Computed values

TaRu3 in Pm-3m, on the lattice of VRu3 by DFT-HSE06 -> elastic constant C44 267.4 GPa, Poisson's ratio (Hill average) 0.324, longitudinal speed of sound in a polycrystal 6.686 km/s, transverse speed of sound in a polycrystal 3.411 km/s, elastic Debye temperature 481.7 K
hexagonal dilithium peroxide by MACE-MPA-0 (machine-learned potential) -> elastic constant C44 37.98 GPa, Poisson's ratio (Hill average) 0.246, longitudinal speed of sound in a polycrystal 8.156 km/s, transverse speed of sound in a polycrystal 4.736 km/s, elastic Debye temperature 761.2 K
Ti8Co3Ag in P4/mmm by EAM (force field) -> elastic constant C44 73.58 GPa, Poisson's ratio (Hill average) 0.359, longitudinal speed of sound in a polycrystal 5.309 km/s, transverse speed of sound in a polycrystal 2.491 km/s, elastic Debye temperature 331.3 K
YTiTaO6 in P-31c by SevenNet-l3i5 (machine-learned potential) -> elastic constant C44 71.70 GPa, Poisson's ratio (Hill average) 0.298, longitudinal speed of sound in a polycrystal 6.404 km/s, transverse speed of sound in a polycrystal 3.432 km/s, elastic Debye temperature 488.1 K
Ca2ZnO3 in P-3m1 by SevenNet-l3i5 (machine-learned potential) -> elastic constant C44 42.88 GPa, Poisson's ratio (Hill average) 0.389, longitudinal speed of sound in a polycrystal 6.043 km/s, transverse speed of sound in a polycrystal 2.575 km/s, elastic Debye temperature 371.4 K
WTi3S4Se4 in R3m by SevenNet-l3i5 (machine-learned potential) -> elastic constant C44 12.14 GPa, Poisson's ratio (Hill average) 0.332, longitudinal speed of sound in a polycrystal 3.423 km/s, transverse speed of sound in a polycrystal 1.716 km/s, elastic Debye temperature 207.7 K
CaB2O4 (calcium metaborate) in I4/m by MACE-MPA-0 (machine-learned potential) -> elastic constant C44 25.93 GPa, Poisson's ratio (Hill average) 0.206, longitudinal speed of sound in a polycrystal 6.700 km/s, transverse speed of sound in a polycrystal 4.075 km/s, elastic Debye temperature 612.0 K
Ge2PbS3 in P-3m1 by PET-OMAD-S (machine-learned potential) -> elastic constant C44 57.93 GPa, Poisson's ratio (Hill average) 0.267, longitudinal speed of sound in a polycrystal 4.340 km/s, transverse speed of sound in a polycrystal 2.446 km/s, elastic Debye temperature 293.4 K
BaLaTe2F in P4/nmm by PET-MAD-S 1.6+D3(BJ) (machine-learned potential) -> elastic constant C44 19.83 GPa, Poisson's ratio (Hill average) 0.258, longitudinal speed of sound in a polycrystal 3.591 km/s, transverse speed of sound in a polycrystal 2.052 km/s, elastic Debye temperature 212.5 K
Fe5Ga7 in I4mm by MACE-MPA-0 (machine-learned potential) -> elastic constant C44 54.33 GPa, Poisson's ratio (Hill average) 0.303, longitudinal speed of sound in a polycrystal 4.694 km/s, transverse speed of sound in a polycrystal 2.494 km/s, elastic Debye temperature 333.7 K
Ti2WFe3 in P4/mmm by MACE-MPA-0 (machine-learned potential) -> elastic constant C44 96.35 GPa, Poisson's ratio (Hill average) 0.306, longitudinal speed of sound in a polycrystal 5.495 km/s, transverse speed of sound in a polycrystal 2.906 km/s, elastic Debye temperature 410.4 K
Hg5ZnS2Te4 in P3m1 by Stillinger-Weber (force field) -> elastic constant C44 16.04 GPa, Poisson's ratio (Hill average) 0.349, longitudinal speed of sound in a polycrystal 3.073 km/s, transverse speed of sound in a polycrystal 1.480 km/s, elastic Debye temperature 160.1 K
Cu5Zn4In in P4/mmm by MACE-MPA-0 (machine-learned potential) -> elastic constant C44 52.29 GPa, Poisson's ratio (Hill average) 0.380
Hg4Zn4Se7Te in P3m1 by Stillinger-Weber (force field) -> elastic constant C44 17.04 GPa, Poisson's ratio (Hill average) 0.337, longitudinal speed of sound in a polycrystal 3.522 km/s, transverse speed of sound in a polycrystal 1.745 km/s, elastic Debye temperature 197.3 K
Pt2Cu3Ga2 in R3m by PET-OMAD-S (machine-learned potential) -> elastic constant C44 41.54 GPa, Poisson's ratio (Hill average) 0.361, longitudinal speed of sound in a polycrystal 4.144 km/s, transverse speed of sound in a polycrystal 1.932 km/s, elastic Debye temperature 271.4 K
NaLaSi2O6 in P4/mmm by SevenNet-l3i5 (machine-learned potential) -> elastic constant C44 148.9 GPa, Poisson's ratio (Hill average) 0.273, longitudinal speed of sound in a polycrystal 7.450 km/s, transverse speed of sound in a polycrystal 4.165 km/s, elastic Debye temperature 644.5 K